Computed values

crystal  space group  system  method  remark  change in the relaxed work of separation per B atom (its segregation energy from the crystal to the new surface, negative if it embrittles) [eV]  relative change in the relaxed work of separation (from the pure crystal's) [%]  relaxed work of separation (both faces together) [J/m²]
aluminium nitride  P6₃mc, #186  cleavage along a (10-10) plane doped with B at Al sites, WZ phase, B coverage of the plane 1.62 nm⁻² = 1 per 4 primitive surface cells, cell charge q = 0, interlayer distance at the cut 1.79 Å, both surfaces Al–N terminated  r2SCAN+rVV10 on r2SCAN geometries  not checked against measurements; may depend on the slab's thickness  -2.37  -11.7  4.62